Calculated properties

rhombohedral Pb4SnS5 (11-20) (No. 166), slab thickness = 6.2 Å / r²SCAN / CBM depth below vacuum 3.78 eV
tetragonal KCo2Se2 (No. 139) / r²SCAN (remark: doubtful: it relaxed to a cell whose proportions differ from the given one's by over 8%) / theoretical band gap E_g 0.00 eV
monoclinic InAl5As5Sb (No. 6), substitutional S impurity at the As site (site 2 of 5), 1/20 substitution / mBEEF (remark: doubtful: it includes the strain energy of another functional's geometry) / energy of substitution 0.61 eV
orthorhombic CdHgSSe (100) (No. 31), slab thickness = 6.3 Å / LDA / CBM depth below vacuum 4.64 eV
Cr3CAs (Cmcm), (110) surface, 5.6 Å film / PBEsol (remark: not the ground state) / surface energy 2.17 J/m²
Pt2NiAl4 (R-3m), (10-10) surface, 4.8 Å film / PBEsol / electron work function 4.49 eV
rhombohedral CsAuF6 (11-20) (No. 166), slab thickness = 4.0 Å / HSE12 / theoretical band gap E_g 5.29 eV
BaPd6Sb4 (P-6m2), Ge substituting for Sb (9-fold site), 1 in 12 / r²SCAN / energy of substitution 0.17 eV